DFT results

At the r2SCAN+rVV10 level, the band of the C-H stretch of CH3 bonded to N (mixed with the symmetric C-H stretch of CH3 bonded to N; the lower in wavenumber of 2 such; one mode per cell) at the reacting site after the step Hf-O-H* + Zr(NMe2)4 → Hf-O-Zr(NMe2)3* + HNMe2 (earlier: HfCl4 binds at O-H and loses Cl as HCl, then H2O replaces the grafted group's Cl with OH, releasing HCl (three times)) on SiO₂(101) (α-cristobalite, 4.9 single silanols/nm²) (cell covering 1.6 square nanometres) (remark: such values missed their lab check in r2SCAN+rVV10; the product may have lower forms) shows a harmonic frequency of 2935 cm-1, a ν_anh (Morse estimate) of 2804 cm-1 and a harmonic frequency with H replaced by D of 2116 cm-1.